Computed values

| crystal | symmetry | case | theory | remark | result | lab value |
|---|---|---|---|---|---|---|
| δ-WN | P-6m2 | - | DFT-PBE | - | a-axis length 2.869 Å; c-axis lattice parameter 2.911 Å; ρ_calc 15.83 g/cm^3; average nearest-neighbor distance ⟨dNN⟩ 2.205 Å; minimum distance between any two atoms 2.205 Å | a = 2.9 Å (hP2), density 15940 kg/m³ (hexagonal) |
| alpha-Ti | P63/mmc | - | DFT-PBEsol | - | a-axis length 2.901 Å; c-axis lattice parameter 4.590 Å; ρ_calc 4.752 g/cm^3; average nearest-neighbor distance ⟨dNN⟩ 2.841 Å; minimum distance between any two atoms 2.841 Å | a = 2.95, c = 4.68 Å (cph), density 4.51 g/cm³ (α, hcp, 293 K) |
| aluminium arsenide (AlAs) | I-4m2, #119 | neutral copper interstitial (Cuᵢ), in-plane strain: +1.5% biaxial, plane: (001), cell size: 32 atoms, μ_As at the As-rich limit | DFT (LDA) | doubtful: it includes the strain energy of another functional's geometry | energy of formation 1.84 eV | - |
| MoGeSi | I4mm, #107 | tungsten substituting for molybdenum (W_Mo), dopant: W, 20% | rSCAN | - | electronic density of states near the Fermi level (within about 0.4 eV) 0.151 states/eV per atom | - |
| skutterudite LaOs₄As₁₂ | - | neutral osmium on the arsenic site (Os_As), supercell size: 34 atoms | DFT-PBE | - | electronic density of states near the Fermi level (within about 0.4 eV) 0.225 states/eV per atom | - |
| InSe | R3m | sheet, 1 layer | PBE+D3(BJ) | - | ionisation energy 6.00 eV | - |
| VW | Cmmm, #65 | (010) surface plane, t_film = 11.0 Å | DFT-PBEsol | - | work function 4.89 eV | - |
| Ag₂NiSn | P4/nmm, #129 | - | PET-OMat-S (machine-learned potential) | - | G_Hill 17.90 GPa; Young's modulus (Voigt–Reuss–Hill average) 50.37 GPa; elastic constant C11 133.8 GPa; elastic constant C12 55.75 GPa; elastic constant C13 87.96 GPa; elastic constant C33 90.08 GPa | - |
| HfZrV₂H₈ | R-3m, #166 | - | LAK | doubtful | magnetic moment per atom 0.30 μ_B/atom | - |
| Ni₃AuIn₂ | I4mm, #107 | (100) surface plane, t_film = 5.8 Å | MACE-MPA-0 (machine-learned potential) | - | surface energy σ 1.06 J/m2 | - |
| CaPbI4 | P2/m | - | PET-MAD-S 1.6+D3(BJ) (machine-learned potential) | - | maximum zone-centre phonon frequency ω_max of the modelled cell 196.0 cm-1; enthalpy of mixing ΔH_mix from the P-3m1 end members PbI₂ and CaI₂ -4.127 meV/atom | - |
| Tl₂BiAsCl₈ | Immm, #71 | - | AM05 | doubtful: the cell and its end members may not have kept one structure | enthalpy of mixing ΔH_mix from the Cmmm end members TlBiCl₄ and TlAsCl₄ 0.286 meV/atom | - |
| ScAl₃N₄ | P3m1, #156 | (11-20) surface plane, t_film = 4.8 Å | DFT-HSE06 | - | E_vac − E_CBM 2.41 eV | - |
| potassium aluminium molybdate (KAlMo₂O₈) | P-3m1, #164 | (10-10) surface plane, t_film = 4.9 Å | DFT-r2SCAN | - | E_vac − E_CBM 5.89 eV | - |
| Pt2Pd2GeSn | Pmmm | In substituting for Pd, 25% In | DFT-PBE | - | electronic density of states near the Fermi level (within about 0.4 eV) 0.398 states/eV per atom | - |
| lithium metaniobate (LiNbO₃) | C2/m, #12 | cobalt substituting for lithium (Co_Li), sublattice concentration 1/6 | DFT-PBEsol | - | calculated largest gap near EF 1.149 eV; calculated energy of the lowest unoccupied state relative to the highest occupied state 0.384 eV | undoped LiNbO3 (R3c): optical gap 3.78 eV |
| Mg9Zn2CdO12 | C2/m | - | LAK | doubtful: it includes the strain energy of another functional's geometry | heat of formation -2.62 eV atom⁻¹ | - |
| SnSiO₄ | Cmmm, #65 | neutral tin vacancy (V_Sn), supercell size: 24 atoms | DFT-r2SCAN | - | average outward displacement of the defect's nearest neighbors 0.118 Å; largest displacement magnitude among host-lattice atoms 0.355 Å | - |
| RuNi | - | (100)-cut slab, ≈8-Å-thick layer, film plane {111} in the underlying cubic frame | DFT-PBEsol | - | electronic density of states near the Fermi level (within about 0.2 eV) 1.423 states/eV per atom | - |
| TiPdSi₂ | Pmc2₁, #26 | (110) surface plane, t_film = 8.8 Å | DFT-PBE | - | electronic density of states near the Fermi level (within about 0.2 eV) 0.559 states/eV per atom | - |
| β-tritin tetranitride | - | germanium substituting for nitrogen (Ge_N) (site 1 of 2), sublattice concentration 1/16 | DFT-PBEsol | doubtful | total spin magnetic moment of the cell 0.333 Bohr magnetons; maximum atom-resolved spin moment 0.018 Bohr magnetons | - |
| NbMn | R-3m, #166 | (10-10) surface plane, t_film = 6.0 Å | revPBE | doubtful: it includes the strain energy of another functional's geometry | surface energy σ 1.99 J/m2 | - |
| AuGaAl | - | (110)-cut slab, about 11 Å thick, with indium in place of the outermost aluminum | DFT-PBEsol | - | average nearest-neighbor distance ⟨dNN⟩ 2.572 Å; distance between the outermost atomic planes 9.193 Å; shortest interatomic distance between a substituted site and the remainder of the film 2.692 Å | - |
| TaVP2 | Imm2 | (100) surface, 6.5 Å film | DFT-PBE | - | work function 4.77 eV | - |